Computed values

Within DFT (PBEsol), tetragonal CaSn₂As (space group #123) is found to have a formation energy of -0.45 eV per atom.

Cs2ZnF5 (space group P4/mmm) was studied in r2SCAN+SOC, where its volume equals 21.3 Å³ per atom.

Within r2SCAN meta-GGA, triclinic ScPtF₆ (space group #2) is found to have a volume of 13.9 Å³ per atom.

Within DFT (PBEsol), In2NP (space group R3m) is found to have a volume of 20.1 Å³ per atom.

Within r2SCAN meta-GGA, tetragonal LuIrSi₃ (space group #107) (remark: without LO-TO splitting) is found to have a highest zone-center phonon of 445 cm⁻¹.

Within DFT (PBEsol), NaAg4Cl5 (space group I4/mmm) (+1.5% uniaxial strain along [001]) is found to have a lowest optical phonon at the zone centre (negative if imaginary) of 21.44 cm⁻¹.

trigonal NbTi₅C₆ (space group #164) was studied in SCAN, where its density of states within about 0.4 eV of the Fermi level equals 0.202 states/eV per atom.

Within MACE-MPA-0 (machine-learned potential), Ta3Ga (space group Pm-3n) is found to have a formation energy of -0.14 eV per atom.